{"compound": "wurtzite Al0.75Y0.25N(0001) film sandwiched between Si-terminated CoSi2(111) electrodes under short-circuit conditions", "system": "8 cation planes thick, ordered alloy with zigzag chains of the rarer cation, fluorite-type CoSi2 strained to fit the film, abrupt single-domain model, planes counted from the interface that the polarization points away from", "method": "r²SCAN+rVV10", "remark": "not checked against measurements; an electrode reconstructed", "out-of-plane polar cation-anion offset in cation plane 7 [Å]": 0.59, "out-of-plane polar cation-anion offset in cation plane 8 [Å]": 0.63}
{"compound": "a-In–Ga–Zn–O with cation ratio In:Ga:Zn = 1:3:2", "system": "Ga atom (bonded to 5 O; 3.33 Å from the defect) at interstitial H (charge -1; as H on metal; nearest metals Ga at 1.6 Å, Zn at 1.8 Å, Ga at 3.0 Å, Ga at 3.3 Å and Zn at 3.4 Å)", "method": "LAK on r²SCAN geometries", "remark": "such values missed their lab check; a learned potential made the glass; usually not the lowest form at this charge", "quadrupole coupling C_Q of ⁷¹Ga [MHz]": -13.3}
{"compound": "single Ru atom on freestanding 1H-MoTe2 monolayer with an Te divacancy formed by removing the top and bottom Te atoms of one column", "system": "at the transition state for passing through", "method": "r²SCAN+rVV10", "distance from the sheet's mid-plane [Å]": 0.00, "Bader charge of Ru [e]": -0.37, "Hirshfeld moment of Ru [μB]": 1.06, "net spin moment [μB]": 2, "shortest Ru-Mo distance [Å]": 2.34, "deformation energy of the sheet [eV]": 2.35}
{"compound": "Na–Kr pair (neutral atoms, isolated)", "system": "lowest electronic state found, relative to the separate atoms", "method": "scalar-relativistic CCSD(T)", "remark": "not checked against measurements", "interaction energy (0.5 Å apart) [eV]": 832.2, "interaction energy (0.6 Å apart) [eV]": 490.1, "interaction energy (0.7 Å apart) [eV]": 289.1, "interaction energy (0.8 Å apart) [eV]": 175.8, "interaction energy (0.9 Å apart) [eV]": 112.7, "interaction energy (1 Å apart) [eV]": 76.18}
{"compound": "NbCl2⁺ + F + 2e⁻ channel in electron ionization of gaseous NbFCl2", "method": "r²SCAN-D4//ωB97X-D3(BJ)", "remark": "not checked against measurements", "thermochemical threshold energy at 0 K [eV]": 13.89}
{"compound": "first intermediate in the aqueous cleavage of the W-O bond of WO2(OH)-OWO2OH (a cluster model of WO3) by NH2OH (by its O)", "system": "3 further explicit waters, etchant at 1 mol/L, a path on which the metal first binds the new group; at this point: with the bond whole and a new group other than water on the metal", "method": "ωB97M-V/SMD//B3LYP-D4", "W-O Wiberg bond order (bond to the leaving group)": 0.64, "intrinsic atomic orbital charge on the central W [e]": 2.05, "intrinsic atomic orbital charge on the leaving O [e]": -0.82}
{"compound": "(1,5-cyclooctadiene)(ethylcyclopentadienyl)iridium adsorbed on hydroxylated α-Al2O3(0001), with 15.3 bridging OH per nm²", "system": "coverage 0.73 per nm², intact", "method": "r²SCAN+rVV10", "shortest nonbonded distance from adsorbate H to surface O [Å]": 2.15, "largest change in Ir-C bond length on adsorption [Å]": -0.064, "largest change in C-C bond length on adsorption [Å]": 0.019}
{"compound": "gas-phase reaction SiH3CH3 → SiHCH3 + H2", "method": "PBE0-D3(BJ)", "remark": "not checked against measurements", "reaction enthalpy at 298 K [kJ/mol]": 247.0, "reaction entropy at 298 K and 1 bar [J/(mol K)]": 136}
{"compound": "InGaZnO4", "space_group": "No. 10", "system": "V(Zn) center, with its cations ordered, net spin 1 μB at charge -1 and 0 μB at charge -2", "method": "DD-r²SCAN", "remark": "one charge is never the lowest (negative U); such values missed their lab check", "emission width at 0 K (electron capture at charge -1) [eV]": 0.53}
{"compound": "H-terminated Si0.5Ge0.5(100)-(2×1) (one H per dimer atom)", "system": "reaction Si-H* + AsH3 → Si-AsH2* + H2, 1.22 nm² cell, gas at 10 Pa", "method": "transition-state theory on HSE06-D3(BJ)//r²SCAN+rVV10", "remark": "r2SCAN+rVV10 missed its lab check on sticking probabilities; one random arrangement of the alloy; with estimated vibrations", "log10 of the rate constant of the reaction from the adsorbed state in s⁻¹ (250 °C)": -7.4}
{"compound": "Mo(110), with half a layer of O in threefold hollows (2×1)", "system": "Cl atom (bonded to 3 Mo of the surface) of reacted SiHCl3 (split into Cl2HSi (on O) and Cl (on Mo)), coverage 0.89 per nm²", "method": "r²SCAN on r²SCAN+rVV10 geometries", "remark": "other products may be lower", "Bader charge of Cl (ground state) [e]": -0.56, "Bader charge of Cl (with the core hole, counting its charge) [e]": -0.05, "adsorbate's gain of Bader electrons with the core hole (which overstates the charge transfer)": 0.50}
{"compound": "Eu-doped, O-deficient tetragonal HfO2 (P42/nmc) with Eu on 6.25% of cation sites and compensating vacancies on 1.56% of O sites", "system": "stress-free, one quasi-random Hf30Eu2O63 cell", "method": "r²SCAN+rVV10", "remark": "the tetragonal cell is distorted, and is tetragonal only on average", "density [g/cm³]": 10.357}
{"compound": "Al2Lu", "space_group": "No. 227", "method": "r²SCAN + defect scattering theory", "remark": "not checked against measurements", "residual resistivity per at.% of excess Al (dilute limit, with Al on Lu's site as the compensating defect) [μΩ cm]": 20.4}
{"compound": "organosilicate glass (SiCOH) with CH3/Si = 1 (Si22C22O33H66 model)", "system": "reaction Si-O + H2O → Si-OH + H-O of one molecule with one Si-O bond, at one 1.62 Å bond picked as typical, with the attacked Si bonded to 3 O and 1 C, and the leaving O to 2 Si at an angle of 168° to the bond", "method": "r²SCAN+rVV10", "remark": "the glass is a bond-switching model", "zero-point correction to the energy of the molecule beside the bond before it reacts (relative to the free gas and the empty glass) [eV]": 0.11, "zero-point correction to the transition-state energy (relative to the free gas and the empty glass) [eV]": 0.02, "zero-point correction to the reaction energy (from the free gas and the empty glass) [eV]": 0.11}
{"compound": "w-AlN", "system": "O(N)–V(Al) center, charge -2, atom: Al with 1 O at 1.82 Å and 3 N at 1.87 to 1.89 Å, 1.8 Å from the defect", "method": "r²SCAN", "Bader charge of Al (ground state) [e]": 2.41, "change in the Bader charge of Al (from the perfect crystal) [e]": 0.01}
{"compound": "splitting of surface-bound Mo(NH3)F4 into surface-bound Mo(NH3)F3 and one fluorine adatom on the (001) face of beta-Mo2N terminated by molybdenum and nitrogen", "method": "rev-vdW-DF2", "remark": "this method puts whole depositions too far uphill", "reaction energy (each species adsorbed separately) [eV]": 0.30}
{"compound": "step in which adsorbed MoO2Br2 and adsorbed SiH3 react to give adsorbed MoO2Br and adsorbed SiH3Br on Si-terminated tetragonal MoSi2(112)", "method": "RPBE//rev-vdW-DF2", "activation barrier from the separately adsorbed reactants [eV]": 1.08}
{"compound": "TiN", "space_group": "No. 225", "system": "freestanding [100]-oriented nanowire, 0.48 nm in diameter,, 8 atoms per repeat, as Ti4N4", "method": "RPBE on rescaled r²SCAN geometries", "remark": "this method missed its lab check on elements' work functions", "work function [eV]": 2.61}
{"compound": "the gas-phase dissociative electron attachment e⁻ + HfEt(NMe2)2 → HfEt(NMe2)⁻ + NMe2", "method": "B2GP-PLYP-D3(BJ)//ωB97X-D3(BJ)", "remark": "not checked against measurements", "thermochemical threshold energy at 0 K [eV]": 3.77}
{"compound": "bare Si(100) p(2x2) slab with tilted dimers", "system": "one impact of a neutral 25 eV Ar atom, incident along the normal, on a line that passes 1.31 Å from Si 0.7 Å below the top and 0.90 Å from Si 1.4 Å below the top, slab at 0 K, at the moment of the greatest force on the projectile", "method": "r²SCAN", "remark": "not checked against measurements; one trajectory, not a mean", "potential energy (relative to the slab at rest and the projectile far away) [eV]": 10.47}
{"compound": "a-InGaO (In:Ga = 1:1)", "system": "Ga atom (neighbours O at 1.83, 1.85, 1.86 and 1.87 Å; nearest metal Ga at 2.94 Å), defect-free, quenched sample 4", "method": "HSE06 ΔSCF on r²SCAN geometries", "remark": "not checked against measurements; a learned potential made the glass", "core-level Ga 2p binding-energy shift (relative to its element's mean in the defect-free film) [eV]": 0.21}
{"compound": "4H-SiC", "system": "Ti(Si)–V(C) center, 4H polytype, charge -1, spin 1/2, on the hexagonal site of C and the quasi-cubic site of Si, about Cs symmetry, nucleus: Si with 3 C at 1.90 to 1.91 Å and 1 Ti at 2.63 Å, 2.63 Å from the atom with the most spin", "method": "r²SCAN on HSE06 geometries", "remark": "the isotropic part lacks core polarization", "isotropic ²⁹Si hyperfine coupling a [MHz]": 35.2, "axial ²⁹Si hyperfine coupling b (A∥ = a + 2b) [MHz]": 1.79}
{"compound": "dissociative electron capture by gaseous RuOBr3 to give RuBr3⁻ and atomic oxygen", "method": "ωB97M-V//ωB97X-D3(BJ)", "remark": "not checked against measurements; unsure, as CCSD(T) disagrees", "thermochemical threshold energy at 0 K [eV]": 0.03}
{"compound": "one Br atom on free-standing monolayer h-BN with a four-atom hole (one N and its three neighbours) whose 6 rim atoms are replaced by O", "system": "at the transition state for passing through", "method": "r²SCAN+rVV10", "distance from the sheet's mid-plane [Å]": 0.14, "Bader charge of Br [e]": -0.06, "magnetic moment in the PAW sphere of Br [μB]": 0.63, "shortest distance from the guest Br to the sheet's O [Å]": 2.61, "shortest distance from the guest Br to the sheet's B [Å]": 2.99, "largest displacement of an atom of the sheet [Å]": 0.85}
{"compound": "CuAl", "space_group": "C2/m", "system": "(001) surface, outer planes as cut: Al/Al/Cu2/AlCu at depths of 0.0/0.2/1.5/2.8 Å, axes: 12.1 × 4.1 × 6.9 Å", "method": "RPBE//rev-vdW-DF2", "remark": "not checked against measurements", "surface energy (at mid-range chemical potentials) [J/m²]": 1.36}
{"compound": "Ga-substituted m-phase Hf0.5Zr0.5O2 (P21/c) with a Ga cation fraction of 12.5% and a compensating O-vacancy fraction of 3.12%", "system": "stress-free, one quasi-random Hf14Zr14Ga4O62 cell", "method": "r²SCAN+rVV10", "remark": "not checked against measurements", "mean optical permittivity": 4.60}
{"compound": "As–Os pair (neutral atoms, isolated)", "system": "lowest electronic state found, classical scattering by the repulsive part of the potential, As striking Os at rest, by laboratory energy", "method": "scalar-relativistic r²SCAN", "remark": "not checked against measurements", "nuclear stopping cross section (at 139 eV) [eV Å²]": 264, "nuclear stopping cross section (at 418 eV) [eV Å²]": 516, "nuclear stopping cross section (at 1394 eV) [eV Å²]": 974, "nuclear stopping cross section (at 4182 eV) [eV Å²]": 1640}
{"compound": "non-crystalline Si2N2O", "system": "reaction Si-N + H2O → Si-OH + H-N of one molecule with one Si-N bond, mean over 3 typical bonds", "method": "r²SCAN on r²SCAN+rVV10 geometries", "remark": "barely checked against measurements; a learned potential made the glass; probably about 0.2 eV too low, to judge by coupled cluster on molecules; at some sites the attacked bond doesn't fully break; at some sites it includes the molecule's move from another atom, where it may react more easily", "activation barrier (from the molecule's lowest state beside the bond) [eV]": 2.36}
{"compound": "gas-phase dissociative ionization e⁻ + Hacnac → acnac + H⁺ + 2 e⁻", "system": "parent molecule: 4-methylamino-3-penten-2-one, acnac: the neutral radical of the 4-methylamino-3-penten-2-onato ligand", "method": "B2GP-PLYP-D3(BJ)//ωB97X-D3(BJ)", "remark": "this method's mean absolute error is over its lab check's limit", "thermochemical threshold energy at 0 K [eV]": 17.70}
{"compound": "product complex of the gas-phase protolysis Mo(CH2CHCH2)Cp(CO)2 + HI → Mo(CH2CHCH2)I(CO)2 + CpH", "system": "singlet", "method": "r²SCAN-D4//ωB97X-D3(BJ)", "remark": "not checked against measurements", "enthalpy at 298 K relative to the separated reactants [kJ/mol]": 19.2}
{"compound": "an isolated pair of neutral H and Rb atoms", "system": "lowest electronic state found, spin-unrestricted", "method": "scalar-relativistic LDA", "remark": "unlike r2SCAN's", "net number of unpaired spins (0.7 Å apart)": 0.00}
{"compound": "(101)-oriented α-cristobalite SiO2 with a single-silanol surface concentration of 4.9 × 10¹⁴ cm⁻²", "system": "C atom (in C4H12NO3Si; bonded to 2 H, O and Si) of the adsorbed product of the step O-SiMe2(NMe2)* + O3 → O-SiMe(NMe2)(CH2-OOOH)* (earlier: SiMe2(NMe2)2 binds at O-H and loses NMe2 as HNMe2), coverage 0.61 per nm²", "method": "r²SCAN+rVV10", "remark": "the product may have lower forms", "bond length C-H [Å]": 1.10, "bond length C-O [Å]": 1.41, "bond length C-Si [Å]": 1.89, "height above the adsorbate-free surface's top heavy atom [Å]": 2.2}